DFT results

## InSiS3 (space group R-3), temperature: 300
HSE06+D3 results
phonon thermal conductivity in the direction of highest conductivity at 300 K from HSE06 Boltzmann transport calculations: 6.57 W/mK
orientation-averaged phonon thermal conductivity at 300 K excluding phonon-isotope scattering (BTE with the HSE06 hybrid functional): 5.32 W/mK
relative weight of the four-phonon channel in the scattering of phonons that carry heat, from HSE06-based Boltzmann transport at 300 K: 5.9 %
HSE06 BTE mean free path Λ50 at 50% thermal conductivity accumulation at 300 K: 92.5 nm
aa component of the lattice thermal conductivity tensor at 300 K (phonon Boltzmann equation, DFT-HSE06): 6.57 W/mK
lattice thermal conductivity along the b axis at 300 K from the Boltzmann transport equation with HSE06: 6.57 W/mK